Calculations on NaLi2Sb (Fm-3m) with r2SCAN yield a G-modulus of 25 GPa and a Young modulus of 60 GPa.
Calculations on Ru3 Sc4 Sn1 (P4/mmm) with PBEsol yield a G-modulus of 53 GPa and a Young modulus of 142 GPa.
With r2SCAN+rVV10, we obtain for Cs1 N5 Zr4 (R-3m) a G-modulus of 95 GPa and a Young modulus of 239 GPa.
With r2SCAN, we obtain for Al2 Ge2 Sr1 (P-3m1) a G-modulus of 46 GPa and a Young modulus of 110 GPa.
Calculations on Cu2 Ir2 Ni3 Pb1 (P4/nmm) with r2SCAN yield a G-modulus of 38 GPa and a Young modulus of 102 GPa.
Calculations on Sc6Ti20IrN27 (Fm-3m) with r2SCAN yield a G-modulus of 184 GPa and a Young modulus of 451 GPa.
Calculations on Ag1 B4 Mg3 (P-6m2) with r2SCAN yield a G-modulus of 80 GPa and a Young modulus of 194 GPa.
With r2SCAN, we obtain for Nd1 O9 Ta3 (P2_1/m) a G-modulus of 93 GPa and a Young modulus of 231 GPa.
Calculations on Al2 Mo1 Si2 Ti1 (Amm2) with r2SCAN yield a G-modulus of 113 GPa and a Young modulus of 270 GPa.
Calculations on β-NaFeO2-type lithium indium disulfide with r2SCAN+rVV10 yield a G-modulus of 17 GPa and a Young modulus of 46 GPa.
With r2SCAN+U, we obtain for Fe4 O11 Sr4 (Cmmm) a G-modulus of 83 GPa and a Young modulus of 210 GPa.
With r2SCAN, we obtain for YRh2P2 (I4/mmm) a G-modulus of 81 GPa and a Young modulus of 211 GPa.
With r2SCAN, we obtain for Ag2 Ca2 Nd1 (P4/mbm) a G-modulus of 18 GPa and a Young modulus of 47 GPa.
With r2SCAN+rVV10, we obtain for LiGdHg10Se4S8 (P1) a G-modulus of 11 GPa and a Young modulus of 31 GPa.
Calculations on Co5 Mn2 Si12 (I4/mmm) with r2SCAN yield a G-modulus of 83 GPa and a Young modulus of 212 GPa.
With r2SCAN, we obtain for Ir1 Mo1 Pt2 (C2/m) a G-modulus of 150 GPa and a Young modulus of 386 GPa.
With r2SCAN+rVV10, we obtain for Br4 Cs2 Hf1 S1 (P4/mmm) a G-modulus of 12 GPa and a Young modulus of 30 GPa.
With r2SCAN, we obtain for LuAlF6 (R-3) a G-modulus of 30 GPa and a Young modulus of 52 GPa.
Calculations on Bi1 Pb1 Pd5 (Cm) with LDA yield a G-modulus of 31 GPa and a Young modulus of 87 GPa.
With r2SCAN, we obtain for Ca1 Hf3 N5 Sc1 (R3m) a G-modulus of 166 GPa and a Young modulus of 399 GPa.
Calculations on B1 Ni3 Zn2 (P4_132) with r2SCAN yield a G-modulus of 62 GPa and a Young modulus of 169 GPa.
Calculations on Zr3SiO8 (I-42m) with r2SCAN yield a G-modulus of 40 GPa and a Young modulus of 114 GPa.
Calculations on Ba31 Br1 H1 O31 (C2) with r2SCAN yield a G-modulus of 31 GPa and a Young modulus of 81 GPa.
Calculations on B2 C1 Zr2 (R-3m) with r2SCAN yield a G-modulus of 204 GPa and a Young modulus of 474 GPa.